Simulation summary

Within DD-PBE0 + transition-state theory with r2SCAN prefactors, H interstitial in amorphous In-Zn-O (In:Zn = 1:5) (150-atom sample no. 6) (remark: a learned potential made the glass; the activation energy is too high, to judge by measurements; the highest saddle's energy is only estimated) is found to have a log10 of the defect's diffusivity in cm²/s (charge +1, at 100 °C) of -14.4, a log10 of the defect's diffusivity in cm²/s (charge +1, at 200 °C) of -11.8, a log10 of the defect's diffusivity in cm²/s (charge +1, at 300 °C) of -10.1 and a log10 of the defect's diffusivity in cm²/s (charge +1, at 400 °C) of -8.9.

Within PBEsol, perovskite SrTiO3 with 4 Zr for Ti in 8 formula units (one quasi-random cell, stress-free, space group Cc, pseudocubic axes a ≤ b ≤ c) (remark: the same calculation in r2SCAN+rVV10 missed its lab check; the cell is polar, so this may be a frozen ferroelectric's response; omits the quantum motion that keeps real SrTiO3 non-polar) is found to have a soft-mode frequency along a of 68 cm-1, a soft-mode frequency along b of 68 cm-1, a soft-mode frequency along c of 68 cm-1, a soft-mode share of the ionic permittivity along a of 0.23, a soft-mode share of the ionic permittivity along b of 0.24 and a soft-mode share of the ionic permittivity along c of 0.24.

Within LAK ΔSCF on r2SCAN geometries, an O atom (neighbours Zn at 1.86 Å (which has 4 O), In at 2.11 Å (5 O), In at 2.17 Å (3 O); 2.92 Å from the defect) at an O vacancy holding one H (charge -1; as H on metal; the missing O was bonded to 2 In, 1 Ga and 1 Zn; nearest metals Zn at 2.1 Å, Ga at 2.2 Å, In at 2.6 Å, Ga at 3.2 Å and In at 3.2 Å) in amorphous InGaZnO4 of low density (4.75 g/cm³) (remark: not checked against measurements; a learned potential made the glass; it may ionize in a larger cell; metals trap two of the electrons, and in HSE06 such forms are almost never as stable as charge +1; includes a lasting rearrangement of the glass; without the cell's charged background, about 0.2 eV higher per unit of positive charge) is found to have a core-level O 1s binding-energy shift (relative to its element's mean in the defect-free film) of -1.40 eV.

An ordered monolayer of the phosphonic acid C2H7O3P (R-PO(OH)2 → RPO3H* + H*, R = ethyl, H* on a surface anion) on (001) face of bare monoclinic WO3 (1.84 molecules per nm², 1 per cell) was studied in optB88-vdW on rev-vdW-DF2 geometries (remark: not checked against measurements; protons moved, so the layer isn't quite the equation's product), where its reaction energy per molecule (from the uncoated surface and the gas, negative if favourable) equals -2.30 eV.